Calculated properties

gaseous MoCp2(OMe), name: bis(cyclopentadienyl)(methoxo)molybdenum by G0W0@ωB97X-D3(BJ)//ωB97X-D3(BJ) (remark: not checked against measurements) → binding energy of occupied level 13 counted down from the HOMO, degenerate levels counted once 12.5 eV, binding energy of occupied level 14 counted down from the HOMO, degenerate levels counted once 13.1 eV, binding energy of occupied level 15 counted down from the HOMO, degenerate levels counted once 13.5 eV, binding energy of occupied level 16 counted down from the HOMO, degenerate levels counted once 13.9 eV, binding energy of occupied level 17 counted down from the HOMO, degenerate levels counted once 13.9 eV, binding energy of occupied level 18 counted down from the HOMO, degenerate levels counted once 14.0 eV
HfO2 (Pca2_1), F substituting for O neighboring F substituting for O, charge +1, spin 1/2, on the O site with 3 Hf at a mean 2.10 Å and the O site with 3 Hf at a mean 2.10 Å, about C1 symmetry, nucleus: Hf with 5 O at 2.05 to 2.31 Å and 2 F at 2.17 to 2.31 Å, with the most spin by DFT-HSE06 (remark: this charge is never the stable one; the electron may be partly the host's own) → spin-up minus spin-down electron count in the atom's Voronoi cell 0.275 electrons, net s-electron spin within the atom's projector augmented-wave sphere 0.002 electrons, integrated p spin density inside the atomic PAW sphere 0.003 electrons, d-orbital spin population in the atom's PAW sphere 0.244 electrons
Sr-doped t-HfO2 (P42/nmc) with 3.12% cation substitution, 1.56% charge-compensating and 3.12% uncompensated O vacancies per O site, zero pressure, one Hf31SrO61 SQS by r2SCAN+rVV10 (remark: this method missed its lab check; the tetragonal cell is distorted, and is tetragonal only on average) → direction-averaged clamped-strain static permittivity 28.0, minimum principal value of the static relative permittivity tensor at fixed strain 21.2, intermediate principal low-frequency dielectric constant at constant strain, ionic plus electronic 28.6, largest principal low-frequency dielectric constant, clamped (fixed strain) 34.1
aqueous cleavage of the Si-N bond of Si(OSi(OH)3)(OH)2-NHSiH3 (a cluster model of nitride with silica on it) by HF with H3PO4, associative mechanism, 3 additional explicit waters, preformed etchant complex at 1 mol/L by ωB97M-V/SMD//B3LYP-D4 (remark: this method missed its lab check) → electronic energy change on forming the reactant complex from the isolated reactants -59.8 kJ/mol, electronic energy of the first transition state (Si-F bond formation) relative to the separated reactants -60.6 kJ/mol, ΔE_elec of the intermediate (adduct) vs. separated reactants -102.5 kJ/mol, ΔE_elec of the Si–N bond-breaking transition state TS2 vs. separated reactants -90.5 kJ/mol, ΔE_elec of the product complex vs. separated reactants -145.3 kJ/mol
low quartz (SiO2), Al substituting for Si neighboring As substituting for Si, lowest-energy structure taken separately for each charge by HSEsol (remark: the supercell may bias an open shell's anisotropy; not checked against measurements) → rate of change of the formation energy with equibiaxial tensile strain in (001), charge +1, Fermi level at the top of the valence band 3 meV/%, lowest slope of formation energy vs. tensile strain among defect orientations, uniaxial stress along [100], charge +1, Fermi level at the valence band maximum -8 meV/%, max ∂E_form/∂ε for [100] uniaxial stress, tension positive, maximum taken over orientations, charge state q = +1, ε_F = VBM 14 meV/%
Ni (Fm-3m), (7 -1 1) face, off-cut from (100), not reconstructed by LDA on rescaled PBEsol geometries (remark: not checked against measurements) → specific surface energy 2.97 J/m^2
α-quartz GeO2 (P3_121), H at an interstitial site, μ_tot(q = +1) = 0 μB, μ_tot(q = 0) = 1 μB by DD-r2SCAN (remark: one charge is never the lowest (negative U)) → charge-state transition level (+/0) referenced to the VBM 6.51 eV, charge-state transition level (+/0) under the CBM 1.31 eV
amorphous multicomponent oxide with In, Ga and Zn cations in a mole ratio of 1:1:4, O atom (bonded to 4 Zn; 2.53 Å from the defect) at an O vacancy with one H 4.2 Å away (charge -1; as H on metal; the missing O was bonded to 4 Zn; the metals nearest to the vacant site are Zn at 1.5 Å, Zn at 1.7 Å, In at 2.1 Å, Zn at 2.7 Å and Zn at 3.3 Å) by DFT-r2SCAN (remark: not checked against measurements; a learned potential made the glass; it may ionize in a larger cell; metals trap two of the electrons, and in HSE06 such forms are almost never as stable as charge +1; without the cell's charged background, about 0.2 eV higher per unit of positive charge; with the core hole its sign may differ) → initial-state O 1s core-level shift (CLS) from the mean O binding energy in the defect-free film -0.24 eV, initial-state O 1s core-level shift (CLS) from the same atom's binding energy in the pristine structure -0.21 eV
clean GaAs(110) under −3.0% biaxial strain, reaction AsH3(g) → AsH2* + H* (dissociative adsorption; AsH2 goes to the Ga atom and H to the As atom) at two bonded surface atoms (bare Ga and bare As), periodic surface cell, 1.27 nm² by r2SCAN+rVV10 → net Bader charge of the reacting Ga atom at the saddle point 0.74 e, net Bader charge of the reacting H atom at the saddle point -0.15 e
Nb (Im-3m), Zn on a lattice site by DFT-r2SCAN (remark: not checked against measurements) → solution energy of Zn relative to bulk Zn -0.04 eV
interstitial H in amorphous In-Sn oxide (In:Sn = 5:1) by HSE06 (relaxed in HSE06) (remark: a learned potential made the glass; not checked against measurements; leaves out levels buried in the valence band; some of its traps are shallow in r2SCAN, and may ionise in a larger cell) → site-to-site standard deviation of the filled KS defect state, q = -1, hydroxyl plus two trapped electrons 0.22 eV
indium gallium oxide (amorphous, 1 In per 1 Ga), In atom (bonded to 5 O; to 6 O without the defect; 2.25 Å from the defect) at an O vacancy (charge 0; the missing O was bonded to 3 In and 1 Ga; nearest metals In at 1.7 Å, Ga at 1.8 Å, In at 2.2 Å, In at 2.6 Å and Ga at 3.0 Å) by DFT-r2SCAN (remark: not checked against measurements; a learned potential made the glass; with the core hole its sign may differ) → initial-state In 1s core-level shift (CLS) from the mean In binding energy in the defect-free film 0.04 eV, initial-state In 1s core-level shift (CLS) from the same atom's binding energy in the pristine structure 0.43 eV
anatase TiO2 (I41/amd), vanadium (V, which isn't a vacancy) on Ti's site, net spin 0 μB at charge +1 and 1 μB at charge 0 by DFT-r2SCAN (remark: the carrier changes its orbital on the way; such barriers missed their lab check, and real ones can be far lower) → Marcus barrier for electron capture in charge state +1 0.00 eV
isolated neutral Lu–Pb atom pair, lowest state found, E(AB) − E(A) − E(B) by scalar-relativistic CCSD(T) (remark: not checked against measurements; lacks spin-orbit coupling, which matters here) → pair interaction energy at an interatomic distance of 2 Å 4.819 eV, pair interaction energy at an interatomic distance of 2.2 Å 0.999 eV, pair interaction energy at an interatomic distance of 2.4 Å -0.823 eV, pair interaction energy at an interatomic distance of 2.6 Å -1.699 eV
vitreous Al2SiO5, reaction Al-O + HCl → Al-Cl + H-O of one molecule with one Al-O bond, one typical site: 1.81 Å bond, attacked Al with 4 O neighbors, leaving O with 1 Si and 2 Al neighbors, angles to the bond 112° and 122° by r2SCAN+rVV10 (remark: barely checked against measurements; a learned potential made the glass; other bonds change too; probably about 0.2 eV too low, to judge by coupled cluster on molecules; the search is unsure in glasses with a metal; includes the molecule's move from another atom, where it may react more easily) → E_TS − E(lowest state of the molecule beside the bond) 2.11 eV
interstitial Au solute atom in hydrogen-containing amorphous silicon nitride (SiN:H, 20% H), total charge +2, E_F halfway between the band edges, sample mean over cells with the metal at each cell's lowest-energy site by DFT-r2SCAN (remark: not checked against measurements; the glass is a bond-switching model; an electronic state is unsure; charge or spin leaves the guest in some cells; the guest binds to a flaw of the glass in some cells) → solution energy referenced to bulk Au 4.10 eV, solution energy relative to a free Au atom 0.67 eV
gaseous C2H5Br, name: bromoethane by binary-encounter-Bethe (BEB) theory on Hartree-Fock orbitals with an ωB97M-V threshold (remark: this method missed its lab check) → total electron ionization (EI) cross-section maximum 9.75 Å²
gaseous Fe(C15H19)2 (C15H19 has SMILES CC(C)c1c[c-](C(C)C)c2ccccc12), from the crystal with space group P21/c, 4 formula units per primitive cell by r2SCAN on an unrelaxed geometry taken from a crystal → energy of the S = 1 state relative to the S = 0 state 91 kJ/mol, energy of the S = 2 state relative to the S = 0 state 189 kJ/mol
AlN (10-10) face with all top aluminum sites singly occupied by NH2 and all top nitrogen sites singly occupied by hydrogen, Sn atom (in C6H18N3Sn; bonded to 3 N, and to 2 N of the surface) of the adsorbed product of the step N-H* + Sn(NMe2)4 → N-Sn(NMe2)3* + HNMe2, surface coverage 1.08 nm⁻² by PBEsol ΔSCF on r2SCAN+rVV10 geometries (remark: its lab check passed, but had no case like this; its calibration, in a metal, may not carry over; the product may have lower forms) → Sn 3d5/2 binding energy (referenced to the vacuum level of the adsorbate-free surface, calibrated to one measured line) 489.58 eV
antipolar orthorhombic (Pbca) ZrO2 with In on 6.25% of the cation sites and compensating vacancies on 1.56% of the O sites, clamped to the polar phase's (001) plane at +2% biaxial strain, in its own lowest orientation, one quasi-random Zr30In2O63 cell by HSE06 on r2SCAN+rVV10 geometries (remark: not checked against measurements) → calculated band-gap energy (counting any defect levels) 4.93 eV
Ti atom occupying an interfacial Si site in the CoSi2(111)/3C-SiC(111) coincidence structure (both slabs Si-terminated), 1 solute per 1.10 nm², 9:13 surface unit cell match, twist angle 13.9°, SiC strain 1.5% and 1.5% by DFT-PBEsol (remark: not checked against measurements; an idealized interface, with no sites tried inside the SiC) → lowest segregation energy, referenced to a substitutional site in bulk CoSi2 (negative values favour segregation) -0.57 eV
the reaction Ti(N(CH3)2)3(Cp)* + H* → Ti(N(CH3)2)2(Cp)* + HN(CH3)2* on Si-terminated C54-TiSi2(111) precovered with 13.2 H per nm², 1.82 nm² cell by r2SCAN+rVV10//rev-vdW-DF2 (remark: the same calculation in rev-vdW-DF2 missed its lab check on clean surfaces' barriers; the surface itself rearranges; the layer rearranges into a lower form than its reference; the layer has a lower arrangement that the search missed; the barrier may be too high, as the path starts above the reactants' lowest state; the layer rearranges into a higher form than its reference, and a lower one may exist; the search may have missed a lower arrangement of the layer; may include a further rebuilding of the surface; the barrier may be too low, as DFT didn't follow the whole path; a lower path may have been missed; DFT didn't follow the whole path) → barrier height from the separately adsorbed reactants 3.29 eV
PtAl2 (Fm-3m), freestanding 1.15-nm-diameter nanowire oriented along the [100] direction, 36 atoms/cell, cell formula Al24Pt12 by PBEsol + non-self-consistent spin-orbit coupling on rescaled r2SCAN geometries (remark: partly reconstructed from the ideal cut) → DOS at E_F 0.346 states/(eV atom)
AlCl3* → AlCl2* + Cl* step on Al-terminated D0₂₃-ZrAl3(110) by harmonic transition-state theory on rev-vdW-DF2 (remark: this method missed its lab check on barriers) → log10 of the forward rate constant in s⁻¹ at 200 °C 11.3, log10 of the forward rate constant in s⁻¹ at 300 °C 11.6, log10 of the forward rate constant in s⁻¹ at 400 °C 11.8, lg(k_rev/s⁻¹) at 300 °C, site-normalised, unit coverages 11.0, log₁₀ of the surface reaction probability per collision from the gas phase at 300 °C 0.0